DFT results

At the HSE06 ΔSCF on r2SCAN+rVV10 geometries level, a surface Ge atom (bonded to O and 2 Ge, and to F of the adsorbate; 1.5 Å below the adsorbate-free surface's top heavy atom) beside reacted F2 (split into 2 × F (on Ge)) on Ge(100)-(2×1) with every dimer capped by one OH and one H, the OH groups aligned on one side of the row (surface concentration Γ = 0.78 nm⁻²) (remark: a 3p hole stands in for the 3d one; other products may be lower) shows a Ge 3d5/2 core-level binding energy (CLBE, from the surface's pre-adsorption vacuum level, aligned to one measured peak) of 35.17 eV and a Ge 3d5/2 relative binding energy (substrate line set to zero) of 1.22 eV.